Compound	Symmetry	System	Method	Remark	Substitutional energy [eV]
Zr₆VSb₂	P31m, #157	In_Sb center, 1 in 6	DFT (LDA)	doubtful: it includes the strain energy of another functional's geometry	1.38
Mo₂C	P-31m, #162	Mg_Mo center, 1 in 18	DFT (LDA)	doubtful: it includes the strain energy of another functional's geometry	0.83
Ti₃Cu₄Al₂	P-3m1, #164	Cd_Al center, 1 in 8	BEEF-vdW	doubtful: it includes the strain energy of another functional's geometry	1.16
MgZn₂Te₃	P2₁, #4	Au_Zn center (site 1 of 2), 1 in 8	SevenNet-l3i5 (machine-learned potential)	-	1.08
TaW3Mo3N7	Cm	Nb substituting for Mo (site 1 of 3), 1 in 9	DFT-r2SCAN	-	-1.96
Ge3SiC	Cm	P substituting for C (next to 3 Ge and 1 Si), 1 in 6	DFT-HSE06	-	-1.27
Zr₄BTe₄	C2/m, #12	Se_Te center (4-fold site), 1 in 12	DFT-PBEsol	-	-0.72
kyanite (Al₂SiO₅)	-	W_Al center (site 1 of 4), 1 in 8	LAK	doubtful: it includes the strain energy of another functional's geometry	6.42
Ti₂NbSi₂	P4/mbm, #127	Sc_Ti center, 1 in 12	SevenNet-0 (machine-learned potential)	-	0.28
ZrWN	P4/nmm, #129	P_N center, 1 in 8	DFT-HSE06	-	1.65
Mn2RhGa	F-43m	Sn substituting for Ga, 1 in 8	DFT-PBEsol	not the ground state	0.38
Hf7C3	R-3m	Nb substituting for Hf (site 2 of 4), 1 in 28	DFT-PBEsol	-	0.33
A15 Ta₃Sn	-	Cu_Ta center, 1 in 24	DFT-r2SCAN	-	0.81
L12 TiRh₃	-	Pd_Rh center, 1 in 24	DFT-r2SCAN	-	0.10
HfGe	Fm-3m, #225	Al_Ge center, 1 in 16	DFT-PBEsol	-	1.67
Ba2LaTaO6	C2/m	Pb substituting for Ta, 1 in 4	r2SCAN+rVV10	-	9.76
Sr₂SnO₄	Cmce, #64	Lu_Sr center, 1 in 8	PET-OMat-S (machine-learned potential)	-	-0.61
Sr₂Ag₄SbAs₃	C222, #21	P_As center (8-fold site), 1 in 9	DFT-HSE06	-	0.48
La₂Pd₂In	P4/mbm, #127	Pt_Pd center, 1 in 12	PET-MAD-S 1.6 (machine-learned potential)	-	-0.74
HfTa₂NbC₄	Pmm2, #25	Sn_Ta center (site 2 of 2), 1 in 8	DFT-r2SCAN	-	5.45
Y₂GeO₅	C2/c, #15	C_O center (site 5 of 5), 1 in 20	BEEF-vdW	doubtful: it includes the strain energy of another functional's geometry	7.97
GaAl3B2As6	P3m1	C substituting for As (site 6 of 6), 1 in 18	DFT-r2SCAN	-	1.36
HfZrNb₂N₄	P3m1, #156	Bi_Nb center (site 1 of 2), 1 in 8	DFT-PBEsol	-	6.23
TaO₂	I4₁/a, #88	Nb_Ta center, 1 in 8	DFT-PBEsol	-	0.06